Relaxed structures from a DFT study of Mn substituting for Ni at the Σ5 (310)[001] symmetric tilt grain boundary in fluorite NiSi2

They can include metastable forms and reference structures, such as a clean host or a free molecule. Learned potentials proposed many of the starting structures, and made any amorphous part.

A slab (1 Mn, 55 Ni and 112 Si atoms, net moment 1.9 μB), relaxed in r2SCAN with the first 26 atoms held:
168
Lattice="5.3861 8.5162 0 -5.3861 8.5162 0 0 0 37.64" pbc="T T F"
Ni -0.23 6.217 18.13
Ni -0.23 14.733 18.13
Si -4.056 10.479 18.212
Si 1.33 10.479 18.212
Si -1.439 10.577 18.234
Si 3.947 10.577 18.234
Si -1.525 4.531 19.101
Si -1.525 13.046 19.101
Si 1.354 4.805 19.171
Ni -2.628 8.946 19.198
Ni 2.758 8.946 19.198
Si 1.354 13.321 19.171
Ni -4.043 7.02 19.839
Si -1.496 6.996 19.829
Ni 1.343 7.019 19.839
Si 3.89 6.996 19.829
Si 0.082 2.97 19.974
Si 0.082 11.487 19.974
Ni -2.606 5.163 21.07
Ni 2.78 5.162 21.07
Si -3.947 8.991 21.174
Si 1.439 8.991 21.174
Si -1.452 9.127 21.224
Si 3.934 9.127 21.224
Ni 0.034 2.175 22.011
Ni 0.034 10.691 22.011
Si 2.555 4.209 6.508
Si 2.554 12.726 6.508
Si 1.26 2.431 7.277
Si 1.26 10.948 7.277
Si -0.974 3.22 7.65
Si -0.974 11.737 7.651
Si 0.85 4.914 8.06
Si 0.851 13.431 8.061
Ni -0.114 0.995 8.221
Ni -0.114 9.512 8.221
Si -4.033 7.878 8.911
Si -1.598 7.872 8.908
Si 1.353 7.879 8.911
Si 3.788 7.871 8.908
Ni -2.833 12.038 9.004
Ni 2.554 12.039 9.004
Ni -0.075 6.219 9.739
Ni -0.075 14.736 9.739
Si -4.156 10.374 9.834
Si -1.477 10.366 9.806
Si 1.23 10.374 9.834
Si 3.909 10.366 9.805
Si -1.467 4.525 10.549
Si -1.467 13.041 10.549
Si 1.225 4.483 10.595
Si 1.225 12.999 10.595
Ni -2.823 8.769 10.792
Ni 2.563 8.769 10.792
Si -1.448 7.043 11.4
Si 3.938 7.043 11.4
Si -4.187 7.051 11.441
Si 1.199 7.051 11.441
Ni -0.121 2.787 11.505
Ni -0.121 11.303 11.505
Ni -2.819 5.379 12.317
Ni 2.567 5.379 12.317
Si -4.18 9.618 12.387
Si -1.467 9.634 12.375
Si 1.206 9.618 12.387
Si 3.919 9.634 12.374
Si -1.483 3.672 13.128
Si 1.234 3.67 13.149
Si -1.483 12.188 13.129
Si 1.234 12.186 13.15
Ni -0.151 7.904 13.173
Ni -0.151 16.42 13.174
Si -1.508 6.243 14.02
Si 1.222 6.242 14.004
Si 3.877 6.243 14.021
Si 1.222 14.758 14.004
Ni -2.815 10.507 14.058
Ni 2.571 10.507 14.058
Ni -0.133 4.534 14.8
Ni -0.133 13.05 14.8
Si -4.182 8.796 14.866
Si -1.473 8.793 14.881
Si 1.204 8.796 14.866
Si 3.913 8.793 14.881
Si -1.454 2.858 15.702
Si 1.208 2.863 15.707
Ni -2.866 7.133 15.729
Ni 2.52 7.133 15.729
Si -1.454 11.375 15.702
Si 1.209 11.38 15.707
Ni -0.098 1.147 16.545
Si -1.5 5.408 16.483
Si 1.181 5.405 16.518
Ni -0.098 9.664 16.544
Si -1.5 13.925 16.483
Si 1.182 13.921 16.519
Ni -2.831 12.258 17.337
Ni 2.556 12.258 17.336
Si -1.475 7.993 17.391
Si 3.911 7.993 17.392
Si -4.136 7.938 17.601
Si 1.25 7.939 17.601
Si -4.003 6.657 22.081
Si 1.384 6.656 22.084
Si -1.304 6.672 22.178
Si 4.084 6.676 22.174
Si -1.34 3.991 22.703
Si 1.434 3.995 22.703
Si -1.331 12.511 22.7
Si 1.426 12.517 22.703
Ni -2.643 8.308 23.079
Ni 2.739 8.308 23.079
Ni 0.051 5.692 23.704
Si -4.003 10.017 23.744
Si 1.375 10.017 23.748
Ni 0.05 14.223 23.708
Si -1.287 10.02 23.771
Si 4.091 10.022 23.769
Ni -2.637 11.72 24.545
Ni 2.722 11.719 24.546
Si -4.013 7.399 24.639
Si 1.364 7.4 24.639
Si -1.269 7.412 24.667
Si 4.109 7.412 24.666
Si -1.283 4.834 25.389
Si 1.376 4.832 25.394
Si -1.285 13.361 25.39
Si 1.378 13.358 25.395
Ni 0.055 0.625 25.46
Ni 0.054 9.139 25.464
Si -1.345 2.323 26.248
Si 1.44 2.323 26.247
Ni -2.634 6.491 26.271
Ni 2.725 6.493 26.272
Si -1.32 10.83 26.291
Si 1.413 10.83 26.294
Ni 0.045 3.975 27.092
Si -3.93 8.218 27.085
Si 4.028 8.22 27.089
Si -1.333 8.255 27.115
Si 1.428 8.255 27.115
Ni 0.043 12.501 27.096
Ni -2.653 9.929 27.924
Ni 2.753 9.928 27.926
Si -1.305 5.67 27.978
Si 1.396 5.67 27.978
Si -1.295 14.185 27.979
Si 1.389 14.184 27.977
Mn 0.05 1.581 28.403
Ni 0.045 7.388 28.635
Ni 0.049 15.915 28.619
Si -1.413 3.236 28.944
Si 1.512 3.237 28.943
Si -1.328 11.663 28.908
Si 1.423 11.66 28.901
Ni -2.665 4.91 29.649
Ni 2.757 4.916 29.651
Si 1.397 8.984 29.748
Si -3.926 8.948 29.816
Si 4.026 8.946 29.817
Si -1.301 8.989 29.753
Ni 0.05 10.657 30.31
Si -1.124 6.433 30.483
Si 1.21 6.436 30.484
Si -1.124 14.981 30.476
Si 1.225 14.983 30.48
Ni -2.621 7.9 31.18
Ni 2.717 7.893 31.175

A slab (1 Mn, 55 Ni and 112 Si atoms, net moment 1.6 μB), relaxed in r2SCAN with the first 26 atoms held:
168
Lattice="5.3861 8.5162 0 -5.3861 8.5162 0 0 0 37.64" pbc="T T F"
Ni -0.23 6.217 18.13
Ni -0.23 14.733 18.13
Si -4.056 10.479 18.212
Si 1.33 10.479 18.212
Si -1.439 10.577 18.234
Si 3.947 10.577 18.234
Si -1.525 4.531 19.101
Si -1.525 13.046 19.101
Si 1.354 4.805 19.171
Ni -2.628 8.946 19.198
Ni 2.758 8.946 19.198
Si 1.354 13.321 19.171
Ni -4.043 7.02 19.839
Si -1.496 6.996 19.829
Ni 1.343 7.019 19.839
Si 3.89 6.996 19.829
Si 0.082 2.97 19.974
Si 0.082 11.487 19.974
Ni -2.606 5.163 21.07
Ni 2.78 5.162 21.07
Si -3.947 8.991 21.174
Si 1.439 8.991 21.174
Si -1.452 9.127 21.224
Si 3.934 9.127 21.224
Ni 0.034 2.175 22.011
Ni 0.034 10.691 22.011
Si 2.557 4.208 6.508
Si 2.552 12.726 6.508
Si 1.259 2.431 7.277
Si 1.261 10.946 7.277
Si -0.976 3.221 7.649
Si -0.973 11.734 7.651
Si 0.85 4.913 8.059
Si 0.849 13.43 8.06
Ni -0.115 0.994 8.221
Ni -0.114 9.51 8.222
Si -4.033 7.878 8.911
Si -1.598 7.871 8.909
Si 1.353 7.878 8.912
Si 3.788 7.871 8.909
Ni -2.832 12.038 9.004
Ni 2.553 12.038 9.004
Ni -0.075 6.218 9.739
Ni -0.075 14.736 9.739
Si -4.157 10.374 9.834
Si -1.477 10.366 9.806
Si 1.23 10.373 9.835
Si 3.908 10.365 9.805
Si -1.467 4.524 10.548
Si -1.467 13.041 10.548
Si 1.225 4.482 10.594
Si 1.225 12.999 10.595
Ni -2.823 8.769 10.792
Ni 2.563 8.768 10.792
Si -1.448 7.043 11.4
Si 1.199 7.05 11.441
Si 3.938 7.042 11.401
Si -4.187 7.051 11.441
Ni -0.122 2.786 11.504
Ni -0.121 11.303 11.505
Ni -2.819 5.379 12.317
Ni 2.567 5.378 12.316
Si -4.18 9.617 12.387
Si -1.467 9.634 12.375
Si 1.206 9.617 12.387
Si 3.919 9.633 12.374
Si -1.483 3.672 13.128
Si 1.234 3.669 13.149
Si -1.484 12.188 13.129
Si 1.235 12.185 13.149
Ni -0.151 7.903 13.174
Ni -0.15 16.42 13.173
Si -1.508 6.242 14.021
Si 1.222 6.241 14.004
Si 3.878 6.242 14.02
Si 1.222 14.758 14.004
Ni -2.815 10.506 14.058
Ni 2.571 10.506 14.058
Ni -0.132 4.533 14.8
Ni -0.132 13.049 14.8
Si -4.182 8.795 14.866
Si -1.473 8.792 14.881
Si 1.204 8.795 14.866
Si 3.913 8.792 14.881
Si -1.454 2.858 15.702
Si 1.209 2.863 15.707
Ni -2.866 7.132 15.729
Ni 2.521 7.132 15.728
Si -1.454 11.374 15.702
Si 1.209 11.379 15.707
Ni -0.098 1.147 16.545
Si -1.499 5.408 16.483
Si 1.181 5.404 16.519
Ni -0.098 9.663 16.545
Si -1.499 13.924 16.483
Si 1.181 13.92 16.519
Ni -2.83 12.258 17.336
Ni 2.556 12.258 17.336
Si -1.475 7.993 17.392
Si 3.91 7.993 17.391
Si -4.136 7.938 17.601
Si 1.25 7.938 17.601
Si -4.002 6.656 22.081
Si 1.383 6.657 22.085
Si -1.303 6.676 22.18
Si 4.082 6.673 22.175
Si -1.333 3.996 22.715
Si 1.427 4.001 22.716
Si -1.339 12.505 22.708
Si 1.433 12.51 22.708
Ni -2.647 8.307 23.074
Ni 2.742 8.306 23.075
Ni 0.05 5.707 23.707
Si -4.001 10.022 23.748
Si 1.387 10.024 23.743
Ni 0.051 14.205 23.688
Si -1.3 10.029 23.766
Si 4.088 10.026 23.77
Si -4.025 7.396 24.633
Ni -2.653 11.724 24.563
Ni 2.736 11.724 24.562
Si -1.282 7.417 24.678
Si 1.375 7.404 24.651
Si 4.12 7.409 24.661
Ni 0.053 0.623 25.438
Si -1.292 4.862 25.403
Si 1.383 4.86 25.409
Ni 0.053 9.155 25.431
Si -1.278 13.364 25.391
Si 1.37 13.361 25.396
Si -1.307 2.321 26.275
Si 1.399 2.321 26.276
Ni -2.682 6.512 26.279
Ni 2.768 6.512 26.279
Si -1.319 10.832 26.285
Si 1.411 10.833 26.285
Ni 0.043 3.989 27.087
Si -3.966 8.274 27.11
Si -1.35 8.273 27.102
Si 1.442 8.271 27.101
Si 4.059 8.274 27.11
Ni 0.044 12.507 27.101
Ni -2.666 9.973 27.932
Ni 2.762 9.973 27.931
Si -1.317 5.672 27.997
Si 1.405 5.671 27.996
Si -1.296 14.192 28.001
Si 1.384 14.191 28
Mn 0.045 7.418 28.688
Ni 0.044 15.934 28.652
Si -1.33 3.191 28.895
Si 1.419 3.189 28.891
Si -1.325 11.661 28.893
Si 1.416 11.659 28.888
Ni -2.69 4.881 29.663
Ni 2.777 4.881 29.663
Si -4.001 9.053 29.719
Si -1.299 9.074 29.743
Si 1.392 9.074 29.741
Si 4.09 9.053 29.722
Ni 0.046 2.2 30.326
Ni 0.048 10.747 30.383
Si -1.207 6.523 30.458
Si 1.295 6.52 30.459
Si -1.158 15.031 30.491
Si 1.246 15.03 30.49
Ni -2.674 8.054 31.187
Ni 2.762 8.053 31.189

A slab (56 Ni and 112 Si atoms), relaxed in r2SCAN with the first 26 atoms held:
168
Lattice="5.3861 8.5162 0 -5.3861 8.5162 0 0 0 37.64" pbc="T T F"
Ni -0.23 6.217 18.13
Ni -0.23 14.733 18.13
Si -4.056 10.479 18.212
Si 1.33 10.479 18.212
Si -1.439 10.577 18.234
Si 3.947 10.577 18.234
Si -1.525 4.531 19.101
Si -1.525 13.046 19.101
Si 1.354 4.805 19.171
Ni -2.628 8.946 19.198
Ni 2.758 8.946 19.198
Si 1.354 13.321 19.171
Ni -4.043 7.02 19.839
Si -1.496 6.996 19.829
Ni 1.343 7.019 19.839
Si 3.89 6.996 19.829
Si 0.082 2.97 19.974
Si 0.082 11.487 19.974
Ni -2.606 5.163 21.07
Ni 2.78 5.162 21.07
Si -3.947 8.991 21.174
Si 1.439 8.991 21.174
Si -1.452 9.127 21.224
Si 3.934 9.127 21.224
Ni 0.034 2.175 22.011
Ni 0.034 10.691 22.011
Si 2.554 4.211 6.507
Si 2.555 12.725 6.508
Si 1.26 2.433 7.277
Si 1.259 10.948 7.277
Si -0.973 3.223 7.652
Si -0.975 11.739 7.65
Si 0.851 4.916 8.06
Si 0.85 13.431 8.06
Ni -0.114 0.996 8.221
Ni -0.115 9.513 8.221
Si -4.033 7.88 8.911
Si -1.598 7.872 8.908
Si 1.353 7.88 8.911
Si 3.788 7.872 8.908
Ni -2.833 12.039 9.004
Ni 2.553 12.04 9.004
Ni -0.074 6.22 9.739
Ni -0.075 14.736 9.739
Si -4.156 10.375 9.834
Si -1.477 10.367 9.805
Si 1.23 10.375 9.834
Si 3.909 10.367 9.805
Si -1.466 4.526 10.548
Si -1.466 13.042 10.548
Si 1.226 4.484 10.595
Si 1.225 13 10.595
Ni -2.823 8.769 10.792
Ni 2.563 8.77 10.791
Si -1.448 7.044 11.4
Si 3.938 7.044 11.4
Si -4.187 7.051 11.441
Si 1.199 7.052 11.441
Ni -0.121 2.787 11.505
Ni -0.121 11.303 11.505
Ni -2.819 5.38 12.317
Ni 2.567 5.38 12.317
Si -4.18 9.618 12.386
Si -1.467 9.634 12.374
Si 1.206 9.618 12.386
Si 3.919 9.634 12.374
Si -1.484 3.672 13.128
Si 1.235 3.67 13.149
Si -1.483 12.188 13.129
Si 1.234 12.186 13.149
Ni -0.151 7.904 13.173
Ni -0.151 16.42 13.173
Si -1.508 6.243 14.02
Si 1.222 6.242 14.004
Si 3.878 6.243 14.02
Si 1.222 14.758 14.003
Ni -2.815 10.507 14.057
Ni 2.571 10.507 14.057
Ni -0.133 4.534 14.8
Ni -0.132 13.05 14.8
Si -4.182 8.796 14.866
Si -1.473 8.793 14.881
Si 1.204 8.796 14.866
Si 3.913 8.793 14.881
Si -1.454 2.858 15.702
Si 1.209 2.863 15.707
Ni -2.866 7.133 15.728
Ni 2.52 7.133 15.728
Si -1.454 11.374 15.702
Si 1.209 11.38 15.707
Ni -0.098 1.147 16.545
Si -1.499 5.408 16.482
Si 1.181 5.405 16.519
Ni -0.097 9.664 16.544
Si -1.499 13.925 16.483
Si 1.181 13.921 16.519
Ni -2.83 12.257 17.336
Ni 2.556 12.258 17.336
Si -1.475 7.993 17.391
Si 3.911 7.993 17.391
Si -4.136 7.938 17.601
Si 1.25 7.939 17.601
Si -3.996 6.66 22.079
Si 1.379 6.651 22.088
Si -1.296 6.666 22.182
Si 4.074 6.679 22.173
Si -1.339 3.992 22.709
Si 1.433 3.996 22.708
Si -1.335 12.509 22.701
Si 1.43 12.515 22.702
Ni -2.633 8.311 23.071
Ni 2.73 8.312 23.072
Ni 0.051 5.693 23.733
Si -3.993 10.026 23.739
Ni 0.05 14.221 23.684
Si -1.284 10.021 23.78
Si 1.372 10.018 23.759
Si 4.081 10.032 23.763
Si -4.024 7.409 24.618
Si 1.369 7.408 24.642
Si 4.12 7.423 24.647
Ni -2.637 11.724 24.556
Ni 2.721 11.726 24.558
Si -1.273 7.421 24.668
Ni 0.055 0.629 25.423
Si -1.297 4.84 25.416
Si 1.392 4.837 25.421
Si -1.275 13.374 25.38
Si 1.367 13.373 25.386
Ni 0.053 9.137 25.489
Si -1.321 2.309 26.268
Si 1.417 2.309 26.267
Ni -2.676 6.531 26.256
Ni 2.766 6.53 26.259
Si -1.313 10.85 26.29
Si 1.407 10.85 26.291
Ni 0.046 3.945 27.109
Si -1.331 8.241 27.132
Si 1.426 8.24 27.131
Si -3.972 8.266 27.092
Si 4.069 8.267 27.093
Ni 0.043 12.538 27.11
Si -1.353 5.705 27.899
Si 1.444 5.706 27.901
Ni -2.642 9.929 27.913
Ni 2.743 9.928 27.911
Si -1.315 14.199 28.013
Si 1.407 14.198 28.008
Ni 0.045 7.357 28.676
Ni 0.047 15.945 28.651
Si -1.353 11.684 28.887
Si 1.447 11.681 28.88
Si -1.35 3.021 29.007
Si 1.441 3.022 28.996
Ni 0.047 4.809 29.504
Ni -2.591 4.883 29.636
Ni 2.681 4.883 29.642
Si -1.288 9.029 29.705
Si 1.384 9.027 29.701
Si -4.089 9.153 29.758
Si 4.183 9.154 29.763
Ni 0.049 10.704 30.29
Si -1.168 14.997 30.471
Si 1.267 14.995 30.474
Si -1.167 6.537 30.627
Si 1.25 6.535 30.63
Ni -2.706 8.068 31.11
Ni 2.797 8.06 31.108
